- MnPdO₄ (P1̄): r²SCAN maximum spin magnetic moment on a single atom 2.664 μ_B
- Sc₂VMoGa₂ (P4̄m2): GGA-PBEsol (remark: doubtful) maximum spin magnetic moment on a single atom 0.092 μ_B
- SrCr₂F₆ (P3̄1m): GGA-PBEsol maximum spin magnetic moment on a single atom 3.376 μ_B
- MoTeS₄ (P2/m), +3% biaxial strain in the (100) plane: HSEsol maximum spin magnetic moment on a single atom 1.877 μ_B